Compound	Symmetry	Case	Functional	Remark	Compression modulus [GPa]	lab value
tin lead silicide (SnPbSi)	No. 8	-	PET-OMat-S (machine-learned potential)	-	39	-
Sn	Fd-3m	at 8 GPa	TPSS	-	73	Sn (Fd-3m) at ambient pressure: bulk modulus = 42.5 GPa (semiconducting form)
L12 NbCo3	Pm-3m	-	PET-OMat-S (machine-learned potential)	-	200	-
rubidium tungsten chloride (Rb$_{2}$WCl$_{6}$)	No. 225	-	DFT-PBEsol	-	15	-
Ga2AlAs3	Cm	Cm order with 50% unlike pairs	SevenNet-0 (machine-learned potential)	-	61	-
ordered In$_{0.8}$Ga$_{0.2}$Sb	No. 44	-	PET-OMAD-S (machine-learned potential)	-	41	-
lithium bismuth oxide (Li$_{3}$BiO$_{4}$)	No. 31	-	PET-OMAD-S (machine-learned potential)	-	58	-
In$_{3}$PAsSb	No. 44	-	DFT (r2SCAN)	-	54	-
calcium mercury oxide (Ca$_{3}$HgO$_{4}$)	No. 123	-	DFT-PBEsol	-	118	-
MnCoPtNi	Pmmm	-	PET-OMat-S (machine-learned potential)	-	119	-
indium gallium aluminum phosphide (In$_{2}$Ga$_{3}$AlP$_{6}$)	No. 8	-	GFN1-xTB (tight binding)	-	72	-
TaNb2CN2	C2	-	PET-MAD-S 1.6 (machine-learned potential)	-	266	-
calcium selenogallate	No. 82	-	PW91	-	27	-
scandium lutetium aluminum oxide (ScLuAl$_{2}$O$_{6}$)	No. 164	-	DFT-PBE	-	187	-
ZrZn2Ga	P4/mmm	-	DFT-PBEsol	-	115	-
TlAlPAs	P3m1	-	PET-OMAD-S (machine-learned potential)	-	61	-
Mn-Ni compound MnNi$_{4}$	No. 139	-	PET-OMat-S (machine-learned potential)	-	115	-
indium aluminum arsenide (In$_{2}$AlAs$_{3}$)	No. 119	-	DFT (LDA)	-	64	-
TaTe4	P4/mcc	-	MACE-MPA-0 (machine-learned potential)	-	39	-
zirconium chromium antimonide (ZrCrSb$_{2}$)	No. 164	-	SevenNet-l3i5 (machine-learned potential)	not the ground state	62	-
wurtzite Si$_{0.5}$Ge$_{0.5}$	No. 186	-	DFT (LDA)	-	86	-
tantalum niobium phosphide (TaNb$_{5}$P$_{6}$)	No. 8	-	PET-MAD-S 1.6 (machine-learned potential)	-	169	-
Mn$_{3}$NCl$_{3}$	No. 221	-	PET-OMat-S (machine-learned potential)	-	58	-
TiSiO4	P2	-	rigid-ion Morse (force field)	-	18	-
copper indium aluminum oxide (CuIn$_{2}$Al$_{3}$O$_{8}$)	No. 8	-	MACE-MPA-0 (machine-learned potential)	-	158	-
SnGeHfSiO$_{8}$	No. 44	-	SevenNet-l3i5 (machine-learned potential)	-	218	-
ordered GaP$_{0.2}$As$_{0.8}$	No. 8	-	PET-OMat-S+D3(BJ) (machine-learned potential)	-	68	-
ordered Sn$_{0.5}$Si$_{0.5}$C	No. 160	-	PET-OMAD-S (machine-learned potential)	-	143	-
Rb2Na2PBr	P4mm	-	DFT (LDA)	-	21	-
TiSi$_{4}$C$_{5}$	No. 156	-	GFN1-xTB (tight binding)	-	192	-
ZrGeCSi	No. 156	-	PET-OMAD-S (machine-learned potential)	-	98	-
LaAu$_{3}$GeAl	No. 10	-	PET-OMat-S (machine-learned potential)	-	89	-